Calculated properties

With SG4, we obtain for Cd$_{2}$S$_{3}$Zn in Cmc2$_{1}$ a theoretical band gap of 1.37 eV.
With DFT-PBEsol, we obtain for Ca$_{2}$Se$_{5}$Zn$_{3}$ in R3m (remark: without LO-TO splitting) a highest zone-center phonon frequency of 277 cm-1.